crystal  symmetry  case  theory  remark  result  lab value
rutile (titanium dioxide)  -  (110) face, 6.4 Å thick layer  PW91  doubtful: it includes the strain energy of another functional's geometry  surface energy 0.34 J/m2  TiO2 (rutile, P42/mnm): mean surface energy = 2.2 J/m² (calorimetry)
MgCuAl₂  Cmcm, no. 63  substitutional Si on the Al site (Si_Al), site fraction 1/16  DFT (PBEsol)  -  density of states within about 0.4 eV of the Fermi level 0.263 states/eV per atom  -
tungsten disilicide  -  (001) thin film, approximately 12 Å thick, with As on the outermost Si sites  DFT (PBEsol)  -  density of states within about 0.2 eV of the Fermi level 0.694 states/eV per atom  -
AlBNP  Cm  (010) surface, 7.7 Å film  PBE+D3(BJ)  -  ionization energy 4.48 eV  -
SiGe₅C₆  P31m, no. 157  -  GFN1-xTB (tight binding)  -  volume 12.2 Å³/atom  -
Y₂Al₃InN₆  C2/m, no. 12  -  r2SCAN meta-GGA  -  mean electron effective mass 0.43 m_e  -
ε-Ag₃Sn  Pmmn, no. 59  substitutional Zn on the Ag site (Zn_Ag) (site 1 of 2), doped with 8.33% zinc  DFT (PBE)  doubtful: the k-mesh, or the interpolation on it, may be too coarse  density of states within about 0.4 eV of the Fermi level 0.251 states/eV per atom  -
Si₂CGe  Pmn2₁, no. 31  -  DFT (PBEsol)  -  lattice constant a 3.383 Å; lattice constant b 7.171 Å; lattice constant c 4.875 Å; density 3.954 g/cm³; mean distance to the nearest neighbour 2.020 Å; shortest distance between two atoms 1.911 Å  -
ZrTa₂C₃  I4/mmm, no. 139  (001) face, 20.3 Å thick layer  DFT (PBEsol)  -  density of states within about 0.2 eV of the Fermi level 0.342 states/eV per atom  -
MoH  P4₂/mmc, no. 131  -  r2SCAN meta-GGA  -  density of states within about 0.4 eV of the Fermi level 0.521 states/eV per atom  -
In₄Te₂SeS  Pm, no. 6  -  PBE+D3(BJ)  -  mean spacing of the layers 8.529 Å  -
Sb4Se3Te3  C2/m  (010) surface, 6.2 Å film  SevenNet-l3i5+D3(BJ) (machine-learned potential)  -  surface energy 0.56 J/m2  -
TaWN2  P3m1  (11-20) surface, 4.5 Å film  DFT (PBE)  -  work function 3.23 eV  -
Sb2Se3  Pnma  -  HSEsol  -  calculated band gap 1.19 eV  band gap = 1.15 eV
Sr₂PH  P3m1, no. 156  (112̄0) face, 4.4 Å thick layer  HSE06 hybrid DFT  -  electron affinity 1.48 eV  -
SnGeTe2  Cm  (010) surface, 8.6 Å film  DFT (PBEsol)  -  surface energy 0.32 J/m2  -